Calculated properties

According to MACE-MPA-0+D3(BJ) (machine-learned potential), Cs$_{3}$Cu$_{2}$I (No. 123) has an E$_{f}$ of -0.2 eV per atom.

According to PBEsol, Pt$_{2}$PdNi$_{4}$ (No. 12) (ferromagnetically ordered) has an E$_{f}$ of 0.0 eV per atom.